strained cells' stresses (r2SCAN) run on tetragonal Ag₂GeMgTe₄ (space group I4̄) finished: longitudinal elastic constant cl (input to AMSET) = 60 GPa
strained cells' stresses (r2SCAN+rVV10) run on orthorhombic AsInSe (space group Pnma) finished: longitudinal elastic constant cl (input to AMSET) = 40 GPa